## RbCON4H (011) surface (P-1, triclinic), N termination above N and N, from the bulk band edges
DFT-r2SCAN results
electron affinity: 2.0 eV

## barium nitride hydride (Ba2NH) (R-3m, rhombohedral), (0001) slab, a half-occupied layer of H termination above Ba, from the bulk band edges
DFT-r2SCAN results
electron affinity: 2.2 eV

## BeZnSn2As4 (I-42m), (110) surface, ending in half a plane of As over 2 Sn, from the bulk band edges
DFT-HSE06 results
electron affinity: 4.1 eV

## potassium sodium aluminum antimonide (K6Na3AlSb4) (P63/mmc, hexagonal), (10-10) slab, 4 K termination above 2 Na, from the bulk band edges
DFT-HSE06 results
electron affinity: 1.0 eV

## strontium orthoborate (Sr3(BO3)2) (R-3c, rhombohedral), (10-11) slab, O termination above SrBO, from the bulk band edges
DFT-HSE06 results
electron affinity: -1.4 eV

## strontium palladium tungsten oxide (SrPdWO6) (P312, trigonal), (11-22) slab, O termination above 2 O, from the bulk band edges
DFT-r2SCAN results
electron affinity: 4.9 eV

## h-yttrium indium oxide (10-10) surface, O termination above YInO, O and YInO3, from the bulk band edges
DFT-r2SCAN results
electron affinity: 3.0 eV

## Sr2HfGeO6 (100) surface (P4/mmm, tetragonal), HfGeO4 termination above Sr2O2, from the bulk band edges
DFT-r2SCAN results
electron affinity: 3.5 eV

## calcium yttrium copper telluride (CaYCuTe3) (P21/m, monoclinic), (001) slab, 2 Te termination above Y, from the bulk band edges
DFT-HSE06 results
electron affinity: 4.0 eV

## barium gallate (BaGa2O4) (P6322, hexagonal), (0001) slab, Ga termination above 3 O, from the bulk band edges
DFT-HSE06 results
electron affinity: 2.6 eV

## Ag2HgSnTe2Se2 (001) surface (C2, monoclinic), a half-occupied layer of Hg termination above Te, from the bulk band edges
r²SCAN+rVV10 results
electron affinity: 5.0 eV

## LiZn(CO3)(OH) (Pmn21, orthorhombic), (010) slab, O termination above Zn, from the bulk band edges
DFT-r2SCAN results
electron affinity: 2.6 eV